MgCN2 (No. 166) (P = 12 GPa) was studied in r2SCAN, where its effective mass of electrons equals 0.95 m_0.
ordered In0.5Ga0.5P0.25As0.75 (No. 156) (uniaxial strain ∥ [0001]: +1.2%) was studied in CAM-B3LYP, where its calculated bandgap equals 2.6 eV.
HgInPTe (R3m) was studied in PET-MAD-S 1.6 (machine-learned potential), where its C44 equals 18.26 GPa, its Poisson's ratio (Voigt–Reuss–Hill average) equals 0.320, its speed of sound (longitudinal, polycrystalline) equals 3.512 km s⁻¹, its transverse elastic wave velocity in the polycrystal equals 1.809 km s⁻¹ and its elastic-constant Debye temperature TD equals 194.2 K.
KInS (No. 62) was studied in PBEsol, where its softest optical mode frequency at q = 0 (negative if unstable) equals -112.8 1/cm.